Computed values

Formula	System	Theory	Remark	O 1s binding energy (referenced to the vacuum level of the adsorbate-free surface, calibrated to one measured line) [eV]	EB(O 1s) − EB(substrate O 1s) [eV]
clean monoclinic HfO2(001) surface	surface O atom (bonded to 2 Hf, and to Ta of the adsorbate; 0.2 Å above the adsorbate-free surface's top heavy atom; one of 2 alike) beside reacted TaCl5 (split into Cl4Ta (on Hf and O) and Cl (on Hf)), areal coverage of 0.95 per square nanometer	PBEsol ΔSCF on r2SCAN+rVV10 geometries	its lab check passed, but had no case like this; the surface is metastable, as it has a lower form; other products may be lower	536.12	-0.06